r²SCAN+rVV10 run on orthorhombic PbSnO2 (lead tin oxide) (Pmmn) finished: K0 = 27 GPa
r²SCAN+rVV10 run on triclinic Na2Ni(C3H2O3N3)4·6H2O (P-1) finished: shear modulus = 13 GPa, modulus of elasticity = 36 GPa